Within DFT (r2SCAN), MgRh2Ga in P4/mmm is found to have an average Bader charge of Mg of 1.59 e, an average Bader charge of Rh of -1.10 e and an average Bader charge of Ga of 0.61 e.
NiRhAs in Pnma, No. 62 was studied in DFT (r2SCAN), where its average Bader charge of Ni equals 0.14 e, its average Bader charge of Rh equals -0.06 e and its average Bader charge of As equals -0.08 e.
Within r2SCAN+rVV10, Y2Ag2USe6 in P-1, No. 2 is found to have an average Bader charge of Ag of 0.37 e, an average Bader charge of Y of 1.96 e, an average Bader charge of U of 1.97 e and an average Bader charge of Se of -1.10 e.
Within DFT (r2SCAN), Ca2IrPd3Sb4 in P-4m2, No. 115 is found to have an average Bader charge of Ca of 1.47 e, an average Bader charge of Ir of -1.02 e, an average Bader charge of Pd of -0.71 e and an average Bader charge of Sb of 0.05 e.
SrBiAlS4 in P21/m, No. 11 was studied in r2SCAN+rVV10, where its average Bader charge of Sr equals 1.58 e, its average Bader charge of Bi equals 1.42 e, its average Bader charge of Al equals 2.36 e and its average Bader charge of S equals -1.34 e.
Y6GaAs2Se3 in C2/m was studied in DFT (r2SCAN), where its average Bader charge of Y equals 1.75 e, its average Bader charge of Ga equals -2.07 e, its average Bader charge of As equals -1.94 e and its average Bader charge of Se equals -1.52 e.
YV2Fe10 in Immm, No. 71 was studied in DFT (r2SCAN), where its average Bader charge of Y equals 1.65 e, its average Bader charge of V equals 0.72 e and its average Bader charge of Fe equals -0.31 e.
Within DFT (r2SCAN), Y2AuSn in Amm2, No. 38 is found to have an average Bader charge of Y of 1.71 e, an average Bader charge of Au of -1.88 e and an average Bader charge of Sn of -1.54 e.
KNaPtF6 in P312, No. 149 was studied in DFT (r2SCAN), where its average Bader charge of K equals 0.93 e, its average Bader charge of Na equals 0.91 e, its average Bader charge of Pt equals 2.02 e and its average Bader charge of F equals -0.64 e.
Within DFT (r2SCAN), NbMnRuSi in F-43m is found to have an average Bader charge of Nb of 1.18 e, an average Bader charge of Mn of -0.05 e, an average Bader charge of Ru of -1.04 e and an average Bader charge of Si of -0.09 e.
Within DFT (r2SCAN), PrPd3S4 in Pm-3n is found to have an average Bader charge of Pr of 2.00 e, an average Bader charge of Pd of 0.30 e and an average Bader charge of S of -0.73 e.
Ti6IrC4 in Cmcm, No. 63 was studied in DFT (r2SCAN), where its average Bader charge of Ti equals 1.63 e, its average Bader charge of Ir equals -2.13 e and its average Bader charge of C equals -1.92 e.